Simulation summary

ordered Ba₀.₅Sr₀.₅S₆ [C2, monoclinic] | r2SCAN | mean bond length at the Ba site for 8-fold coordination 3.298 Å | mean bond length at the Sr site for 8-fold coordination 3.181 Å
BaS₆ [C2/c, monoclinic] | r2SCAN | mean bond length at the Ba site for 8-fold coordination 3.304 Å